Ge [Fd-3m, cubic] (shear plane (110), shear direction [001], remaining stresses zero) was studied in r2SCAN (remark: on a coarse k-mesh that may miss the band edges), where its band-gap energy at the highest point of the r2SCAN stress–strain curve equals 0.00 eV.

Within PBEsol (partly with r2SCAN force constants) + T-matrix and Boltzmann transport, Mg on the In site (Mg_In) in ZnInGaO4 [R3m, rhombohedral] (ordered host, defect charge -1, carrier scattering of phonons omitted, direction-averaged) (remark: the same calculation in r2SCAN missed its lab check on dopants that give free carriers; the defect's scattering is probably a little low; the real, disordered material conducts heat much less well) is found to have a number density of defects degrading the 300 K lattice thermal conductivity by 10% of 1.4e+20 per cm³.